DFT results

MnNi3Ga2 in P-3m1, trigonal, (0001) biaxial strain, ε_∥ = +1.5%, ε_⊥ = 0 | MS-PBEl | net magnetic moment: 0.8 μB/atom
HfRh2Zn in Pmmm, on the lattice of TaRh2Zn | r²SCAN | mean distance to the nearest neighbour: 2.664 Å | mean distance from the Hf site to its 12 nearest neighbours: 2.788 Å